Calculated properties

amorphous In-Zn mixed oxide with a molar In-to-Zn ratio of 5:1, O atom (bonded to 2 In and 1 Zn; to 2 In and 2 Zn without the defect; 2.58 Å from the defect) at an O vacancy with one H 2.1 Å away (charge -1; as H on metal; the missing O was bonded to 3 In; the metals nearest to the vacant site are In at 1.7 Å, In at 1.8 Å, In at 2.2 Å, In at 3.6 Å and In at 3.9 Å) by HSE06 on r²SCAN geometries (remark: such values missed their lab check; a learned potential made the glass; the structure isn't a minimum in HSE06; metals trap two of the electrons, and in HSE06 such forms are almost never as stable as charge +1) -> quadrupole coupling C_Q of ¹⁷O 5.48 MHz
sinoite (Si2N2O), C on the N site neighboring P on the Si site, charge -1, spin 1/2, about C1 symmetry, nucleus: N with 2 Si at 1.72 to 1.73 Å and 1 P at 1.74 Å, 1.74 Å from the atom with the most spin by DD-PBE0 on HSE06 geometries (remark: this charge is never the stable one) -> isotropic ¹⁴N hyperfine coupling a 23.4 MHz, axial ¹⁴N hyperfine coupling b (A∥ = a + 2b) 1.58 MHz, quadrupole coupling eQVzz/h of ¹⁴N -3.01 MHz, net spin on the atom (in its Voronoi cell) 0.040 electrons
SiO2/Si(110) interface, added N atom (bonded to 2 H at 1.01 Å and 1 Si at 1.70 Å; 2.0 Å into the amorphous SiO2 from the interface) at a Si dangling bond (backed by two O and one Si) with added NH2 (charge 0; 1.7 Å into the amorphous SiO2 from the interface) in a stack by HSE06 ΔSCF (remark: atoms' shifts narrowly missed their lab check; one small model of the interface) -> core-level N 1s binding energy (from the valence band maximum of Si, calibrated to one measured line) 397.41 eV
amorphous Ga-Zn oxide (Ga:Zn = 2:1), O atom (bonded to 2 Ga and 1 Zn; 3.69 Å from the defect) at interstitial H (charge -1; as H on metal; nearest metals Ga at 1.6 Å, Zn at 1.8 Å, Zn at 3.0 Å, Ga at 3.4 Å and Ga at 3.4 Å) by r2SCAN (remark: not checked against measurements; a learned potential made the glass; usually not the lowest form at this charge; without the cell's charged background, about 0.2 eV higher per unit of positive charge; with the core hole its sign may differ) -> initial-state O 1s binding-energy shift (relative to its element's mean in the defect-free film) 0.09 eV, initial-state O 1s binding-energy shift (relative to the same atom without the defect) -0.01 eV
trigonal Te (P3121), As interstitial by DD-RSH-CAM (remark: a lower state may be missing; a charge may not be stable; a further charge may be stable; this method missed its lab check) -> highest stable charge 3 e
gaseous Fe(O2CH), name: (formato)iron by binary-encounter-Bethe (BEB) theory on G0W0 levels//ωB97X-D3(BJ) (remark: not checked against measurements; a ground state's spin is unsure) -> total electron-impact ionization cross section at 8 eV 0.0483 Å², total electron-impact ionization cross section at 10 eV 0.380 Å², total electron-impact ionization cross section at 12 eV 0.745 Å², total electron-impact ionization cross section at 15 eV 1.60 Å², total electron-impact ionization cross section at 20 eV 3.20 Å², total electron-impact ionization cross section at 30 eV 5.64 Å²
TiN(001)/m-ZrO2(010)/TiN(001) stack with 5.5 extra O atoms per nm², N atom (bonded to 1 Al at 1.90 Å and 4 Ti at 1.97 to 2.37 Å; bonded to the added Al; in the electrode's outer plane) at Al on Ti's site (1.0 Å outside the electrode's outer plane) in a stack by PBEsol ΔSCF on r²SCAN geometries (remark: atoms' shifts narrowly missed their lab check; one small model of the interface; atoms move off their sites) -> core-level N 1s binding energy (from the Fermi level, calibrated to one measured line) 396.38 eV, core-level N 1s binding-energy shift (relative to the mean line inside the electrode without the defect) -1.02 eV, initial-state part of the N 1s shift (relative to the mean line inside the electrode without the defect) -1.14 eV, final-state (screening) part of the N 1s shift (relative to the mean line inside the electrode without the defect) 0.12 eV
isolated Pb adatom on the bare AlN(10-10) surface by rev-vdW-DF2 (remark: the same calculation in r2SCAN+rVV10 missed its lab check on barriers; assumes that the spin changes freely along the path) -> hopping diffusion barrier in the easiest direction 0.212 eV, hopping diffusion barrier in the second easiest direction 1.240 eV